DFT results

| formula | symmetry | case | theory | remark | lattice thermal conductivity at 200 K [W/(m K)] | lattice thermal conductivity at 400 K [W/(m K)] | lattice thermal conductivity at 600 K [W/(m K)] |
|---|---|---|---|---|---|---|---|
| C | Fd-3m | Ga on C's site, charge -1, no free-carrier scattering, 1e20 defects/cm³ | r2SCAN + T-matrix and Boltzmann transport | this method missed its lab check on dopants that give free carriers | 935 | 500 | 432 |
| zinc-blende GaP | F-43m | Zr_{Ga}, charge +1, no free-carrier scattering, 1e20 defects/cm³ | HSE06 (partly with r2SCAN force constants) + T-matrix and Boltzmann transport | the same calculation in r2SCAN missed its lab check on dopants that give free carriers; the defect's scattering is probably a little low; from a small supercell, whose images affect the defect strongly | 57.3 | 32.0 | 23.0 |
| corundum-type Ga2O3 | - | Fe_{i}, charge +2, 4 unpaired electrons, no free-carrier scattering, 1e20 defects/cm³, averaged over directions | r2SCAN + T-matrix and Boltzmann transport | this method missed its lab check on dopants that give free carriers; the defect's scattering is probably a little low; leaves out scattering by the defect's spin or reorientation | 18.7 | 9.59 | 6.64 |
| bixbyite In2O3 | Ia-3 | Ta_{In}, C2-symmetric In site, charge +2, no free-carrier scattering, 1e20 defects/cm³ | PBEsol (partly with r2SCAN force constants) + T-matrix and Boltzmann transport | the same calculation in r2SCAN missed its lab check on dopants that give free carriers; the defect's scattering is probably a little low | 18.5 | 8.50 | 5.77 |